RPBE run on substitutional Cl on the Al site at the Σ5(210)[001] symmetric tilt grain boundary of CsCl-type RuAl, solute coverage 0.84 atoms/nm² (remark: not checked against measurements) finished: E_seg (best site, relative to the matching site in bulk RuAl, negative if bound) = -1.20 eV
PBEsol on r2SCAN+rVV10 geometries run on (Ga + V)-doped rutile TiO₂ (16-f.u. cell, Ti sites substituted with 1 Ga and 1 V), energetically most favorable arrangement found, stress-free monoclinic cell (Cm), referred to ideal rutile axes with a ≤ b (remark: this method missed its lab check) finished: ion-clamped dielectric constant in the a direction = 7.11, high-frequency relative permittivity ε_∞ in the b direction = 7.11, clamped-ion dielectric constant in the c direction = 8.36
LAK on r2SCAN geometries run on amorphous InGaZnO_x (In/Ga/Zn molar ratio 3/1/1), O atom (neighbours In at 2.12 Å (which has 4 O), In at 2.21 Å (6 O), In at 2.26 Å (5 O), In at 2.27 Å (6 O); 2.71 Å from the defect) at an O vacancy holding one H (charge 0; as H on metal; the missing O was bonded to 3 In; nearest metals In at 2.0 Å, In at 2.1 Å, In at 2.1 Å, Ga at 3.5 Å and In at 3.8 Å) (remark: not checked against measurements; a learned potential made the glass; it may ionize in a larger cell; this form is never the stable one in HSE06) finished: ¹⁷O isotropic hfcc = -64.7 MHz, ¹⁷O hyperfine coupling A_xx (smallest-magnitude principal value) = -55.2 MHz, intermediate-magnitude principal value of the ¹⁷O hyperfine tensor = -55.7 MHz, principal ¹⁷O HFCC (largest in magnitude) = -83.2 MHz
LAK on r2SCAN geometries run on amorphous InGaZnO_x (In/Ga/Zn molar ratio 2/3/1), Ga atom (bonded to 5 O at 1.83 to 2.08 Å), no defects, quench #6 (remark: such values missed their lab check; a learned potential made the glass) finished: nuclear quadrupole coupling constant C_Q of ⁷¹Ga = -26.5 MHz